First-principles data

DFT-r2SCAN predicts that Ti$_4$Co$_{16}$CuNi$_3$ [P-43m] (remark: doubtful) has a formation energy per atom of -0.10 eV per atom.